- LaPd4S2 (P42/mnm): r2SCAN mean ε2 over 800–2500 nm (interband only, no Drude term) 13
- RuSrZn3 (No. 12): r2SCAN mean ε2 over 800–2500 nm (interband only, no Drude term) 30
- IrLiSn4 (No. 140): r2SCAN mean ε2 over 800–2500 nm (interband only, no Drude term) 28
- BiFeLa2Y (No. 123): r2SCAN+rVV10 mean ε2 over 800–2500 nm (interband only, no Drude term) 15
- BaGa2Al2 (P4/nmm): r2SCAN mean ε2 over 800–2500 nm (interband only, no Drude term) 24
- CuNi2Si4 (No. 166): r2SCAN mean ε2 over 800–2500 nm (interband only, no Drude term) 15
- La5Rh2Ge5 (C2/m): r2SCAN mean ε2 over 800–2500 nm (interband only, no Drude term) 35
- Pd2Pt2Au3 (C2/m): r2SCAN mean ε2 over 800–2500 nm (interband only, no Drude term) 53